DFT results

SiH<sub>4</sub>* on Si-terminated C54-TiSi<sub>2</sub>(111) with 4.4 preadsorbed CH<sub>3</sub>CH(CH<sub>3</sub>)O* per nm², simulation cell of 1.36 nm² in the surface plane by optB88-vdW//rev-vdW-DF2 (remark: the same calculation in rev-vdW-DF2 missed its lab check on clean surfaces; the surface itself rearranges; the layer rearranges into a lower form than its reference; an adsorbed state may be short-lived; it may split as it lands; a pose with a barely broken bond is lower; the search may have missed a lower arrangement of the layer) → weakening of adsorption relative to the clean surface (positive if weaker) 0.03 eV
isolated neutral Cs–La diatomic system, lowest of the calculated electronic states by scalar-relativistic r2SCAN → highest occupied molecular orbital energy at a separation of 0.8 Å -4.17 eV, highest occupied molecular orbital energy at a separation of 0.9 Å -3.41 eV, highest occupied molecular orbital energy at a separation of 1 Å -2.72 eV, highest occupied molecular orbital energy at a separation of 1.1 Å -2.51 eV, highest occupied molecular orbital energy at a separation of 1.2 Å -1.86 eV, highest occupied molecular orbital energy at a separation of 1.3 Å -3.08 eV
Br/Si(100)-(2×1) (two Br per dimer, one on each atom), one impact of a neutral 25 eV Ar atom, incident along the normal, on a line that passes 0.93 Å from Br 2.1 Å above the top and 0.70 Å from Si at the top, slab at 0 K, depths below the host's highest atom, negative above it by r2SCAN molecular dynamics (remark: one trajectory, not a mean) → ΔPE at 1.2 fs -0.01 eV, ΔPE at 7.1 fs 0.04 eV, ΔPE at 13 fs 0.73 eV, ΔPE at 19.2 fs 4.79 eV, ΔPE at 26.8 fs 13.16 eV, ΔPE at 28.6 fs 12.42 eV
Cu/W(110), single adatom at a close-packed step by PBEsol → E(step foot) − E(terrace) -0.504 eV
H/Ge(100)-(2×1) with H-Ge-Ge-H dimers, etch step (*Ge)2(*GeH)GeH + H2O(g) + H2O(g) → (*Ge)(*GeH)GeH(OH) + *GeH + H2O(g) (H2O breaking the Ge-Ge back bond, with a second H2O as the proton's relay), periodic slab with a lateral area of 1.28 nm² by transition-state theory on r2SCAN+rVV10 (remark: this method missed its lab check on barriers) → log10 of the rate constant in s⁻¹ for passage from the adsorbed state through the TS at 25 °C -19.4, log10 of the rate constant in s⁻¹ for passage from the adsorbed state through the TS at 250 °C -6.9, log10 of the rate constant in s⁻¹ for passage from the adsorbed state through the TS at 600 °C -0.3
breakdown of Ru(PF<sub>3</sub>)<sub>4</sub> already adsorbed on ruthenium (0001) into Ru(PF<sub>3</sub>)<sub>3</sub>* and PF<sub>3</sub>* by r2SCAN+rVV10//rev-vdW-DF2 (remark: the same calculation in rev-vdW-DF2 missed its lab check; the saddle has no imaginary mode on a rigid slab) → forward activation barrier from the adsorbed reactant 0.01 eV
InGaZnO<sub>4</sub> with an amorphous structure, O atom (bonded to 2 In, 1 Ga and 1 Zn; 3.46 Å from the defect) at interstitial H (charge -1; as H on metal; nearest metals Zn at 1.6 Å, Zn at 1.7 Å, In at 3.2 Å, In at 3.2 Å and Ga at 3.3 Å) by HSE06 on r2SCAN geometries (remark: such values missed their lab check; a learned potential made the glass; usually not the lowest form at this charge) → ¹⁷O quadrupole coupling C_Q (eQV_zz/h) -1.94 MHz
one Li atom on free-standing monolayer h-BN with a single N vacancy, at the transition state for passing through by r2SCAN+rVV10 → energy cost of deforming the sheet 2.89 eV
decomposition of surface-bound Ni(CH<sub>2</sub>CHCH<sub>2</sub>) to Ni* and CH<sub>2</sub>CHCH<sub>2</sub>* on Al/Ni-terminated NiAl (110) by r2SCAN+rVV10//rev-vdW-DF2 (remark: the same calculation in rev-vdW-DF2 missed its lab check) → forward activation barrier from the adsorbed reactant 1.35 eV
4H-SiC(0001) with one Si–H bond at every outermost Si atom, band of the symmetric C-H stretch of CH3 bonded to Si (3 modes per cell) at the reacting site after the step Si-H* + SiMe3(NMe2) → Si-SiMe3* + HNMe2, lateral cell size 1.0 nm² by r2SCAN+rVV10 (remark: the product may have lower forms) → harmonic freq. (intensity-weighted avg.) 3010 1/cm, Morse estimate of the anharmonic vibrational wave number 2882 1/cm, harmonic frequency with H replaced by D 2164 1/cm
(101) face of α-cristobalite (SiO<sub>2</sub>) bearing 4.9 single silanols (≡Si–OH) per square nanometre, reaction O-H* + SiMeCl3 → O-SiMeCl2* + HCl (first ligand exchange), periodic cell with a 1.63 nm² cross section by rev-vdW-DF2//r2SCAN+rVV10 (remark: not checked against measurements) → reactant E<sub>ad</sub> (negative for exothermic adsorption) -0.45 eV, reaction energy with reactants and products at infinite separation -0.39 eV, reaction energy from separated reactants to separated products at the most favorable site found -0.47 eV, energy of the adsorbed products relative to the separated reactants, prior to desorption -0.83 eV, energy required to desorb the gaseous product 0.45 eV
a-Si<sub>3</sub>N<sub>4</sub> with 4.3 NH<sub>2</sub>/nm² and 4.3 NH/nm², (cyclopentadienyl)tris(dimethylamido)hafnium adsorbed on a full inhibitor layer of CF3COOH (bound by CF3COOH + NH2* → C2O2F3* + NH3; 3.4 per nm²), less one molecule per cell,, lateral cell area: 1.16 nm² by transition-state theory on HSE06-D3(BJ)//r2SCAN+rVV10 (remark: not checked against measurements; one patch of a glass that a learned potential made; the slab has a lower form; with estimated vibrations) → molecular desorption activation energy from the local Arrhenius slope at 250 °C 0.83 eV, log10 of the rate coefficient for molecular desorption in s⁻¹ at 150 °C 9.2, log10 of the rate coefficient for molecular desorption in s⁻¹ at 250 °C 11.1, log10 of the rate coefficient for molecular desorption in s⁻¹ at 350 °C 12.4
gas-phase dissociative ionization e⁻ + SnCl3(OMe) → SnCl3⁺ + OCH3 + 2 e⁻ by B2GP-PLYP-D3(BJ)//ωB97X-D3(BJ) (remark: not checked against measurements) → minimum energy thermochemically required for the reaction at 0 K 11.75 eV
hexagonal wurtzite GaN having Mg on 12.5% of its cation sites and compensating vacancies on 4.17% of its N sites, no applied stress, one SQS realization with cell contents Ga<sub>42</sub>Mg<sub>6</sub>N<sub>46</sub> by r²SCAN (remark: not checked against measurements) → unit-cell edge length a 3.218 Å, cell parameter c 5.216 Å
abstraction reaction MoI<sub>4</sub> + SiH<sub>3</sub> → MoI<sub>3</sub> + SiH<sub>3</sub>I in the gas phase by transition-state theory with Eckart tunneling on PW6B95-D3(BJ)//ωB97X-D3(BJ) (remark: not checked against measurements; in ωB97M-V at 300 °C it's limited by collisions, so only an upper bound; overstated, as the saddle lies below the reactants) → log10 of the high-pressure-limit rate constant (cm³ molecule⁻¹ s⁻¹) at 100 °C -9.4, log10 of the high-pressure-limit rate constant (cm³ molecule⁻¹ s⁻¹) at 200 °C -9.3, log10 of the high-pressure-limit rate constant (cm³ molecule⁻¹ s⁻¹) at 300 °C -9.3, log10 of the high-pressure-limit rate constant (cm³ molecule⁻¹ s⁻¹) at 400 °C -9.3
In-Ga-Zn oxide (amorphous, 1:2:1 metal atomic ratio), O atom (bonded to 1 In and 2 Ga; 2.18 Å from the defect) at interstitial H (charge +1; as a hydroxyl; nearest metals Ga at 2.4 Å, Ga at 2.4 Å, Zn at 2.4 Å, Ga at 2.7 Å and Zn at 2.9 Å) by r²SCAN (remark: not checked against measurements; a learned potential made the glass; without the cell's charged background, about 0.2 eV higher per unit of positive charge; with the core hole its sign may differ) → O 1s binding energy shift in the initial-state approximation, relative to the O mean in the pristine film -0.13 eV, initial-state O 1s core-level binding energy shift relative to the same atom in the defect-free structure 0.08 eV
isolated neutral Zr–Rh diatomic system, collision: head-on, energy: CM frame, electronic state: lowest found by scalar-relativistic r2SCAN (remark: not checked against measurements; r2SCAN's free Zr atom has a configuration that isn't the lowest in CCSD(T)) → distance of closest approach at 1 eV 1.640 Å, distance of closest approach at 3 eV 1.594 Å, distance of closest approach at 10 eV 1.489 Å, distance of closest approach at 30 eV 1.333 Å, distance of closest approach at 100 eV 1.114 Å, distance of closest approach at 300 eV 0.905 Å
amorphous Ga-Zn oxide (Ga:Zn = 1:1), O atom (bonded to 1 Ga and 3 Zn; 3.51 Å from the defect) at interstitial H (charge +1; as a hydroxyl; nearest metals Ga at 2.3 Å, Zn at 2.3 Å, Ga at 2.4 Å, Ga at 2.6 Å and Zn at 2.8 Å) by LAK on r2SCAN geometries (remark: such values missed their lab check; a learned potential made the glass) → ¹⁷O quadrupole coupling C_Q (eQV_zz/h) 2.82 MHz
single copper adatom on Ta(110) whose surface layer is a quarter Pb by transition-state theory on PBEsol with r2SCAN+rVV10's prefactor (remark: not checked against measurements; the added element's arrangement is assumed; the prefactor is assumed, and may be tenfold off) → exchange frequency per pathway with a surface atom at 25 °C 0.014 s⁻¹, exchange frequency per pathway with a surface atom at 100 °C 11 s⁻¹, exchange frequency per pathway with a surface atom at 250 °C 20000 s⁻¹, exchange frequency per pathway with a surface atom at 400 °C 1.3e+06 s⁻¹
In-Ga-Zn oxide (amorphous, 5:1:6 metal atomic ratio), Zn atom (bonded to 4 O; 3.47 Å from the defect) at an O vacancy (charge 0; the missing O was bonded to 1 In, 1 Ga and 2 Zn; nearest metals Ga at 1.5 Å, In at 2.0 Å, Zn at 2.1 Å, Zn at 2.8 Å and Zn at 2.9 Å) by LAK on r2SCAN geometries (remark: such values missed their lab check; a learned potential made the glass) → ⁶⁷Zn NQCC (C_Q) -16.3 MHz
prereaction complex for the ligand exchange ScBr<sub>3</sub>(g) + Al(CH<sub>3</sub>)<sub>2</sub>Cl(g) → ScBr<sub>2</sub>Cl(g) + Al(CH<sub>3</sub>)<sub>2</sub>Br(g), S = 0 by ωB97M-V//ωB97X-D3(BJ) (remark: not checked against measurements) → relative enthalpy at 298 K (vs. separated reactants) -125.2 kJ/mol
amorphous gallium zinc oxide with an atomic Ga:Zn ratio of 1:5, O atom (bonded to 4 Zn; 3.18 Å from the defect) at an O vacancy (charge 0; the missing O was bonded to 1 Ga and 2 Zn; nearest metals Ga at 1.6 Å, Zn at 1.7 Å, Zn at 2.4 Å, Zn at 2.8 Å and Zn at 2.8 Å) by HSE06 on r2SCAN geometries (remark: such values missed their lab check; a learned potential made the glass) → ¹⁷O quadrupole coupling C_Q (eQV_zz/h) 1.40 MHz
ferroelectric lithium metatantalate (R3c, #161), W<sub>i</sub> by HSE06 (remark: a lower state may be missing; spin-orbit coupling matters here, and is left out; less sure for a partly filled d or f shell; a charge may not be stable; the host's gap is unsure; the guest may have taken a host atom's site; this method missed its lab check) → (3+/2+) level relative to the valence band maximum 4.23 eV, (3+/2+) level's depth below the conduction band minimum 1.26 eV, (2+/+) level relative to the valence band maximum 4.45 eV, (2+/+) level's depth below the conduction band minimum 1.04 eV
2H-aluminium nitride, Al-vacancy-assisted migration of Al-site Sc, path: the lowest for long-range travel within one plane, charge -3 by PBEsol (remark: a rival form or path lies close; not checked against measurements) → migration volume (positive if pressure raises the barrier) -0.7 Å3, ∂E<sub>m</sub>/∂ε<sub>biax</sub> in the (001) plane, tensile strain positive 174 meV/%, minimum strain derivative of the migration barrier over orientations, uniaxial stress along [100] (tensile strain positive) 5 meV/%, largest (most positive) strain coefficient of the migration energy among orientations, under uniaxial tension along [100] 158 meV/%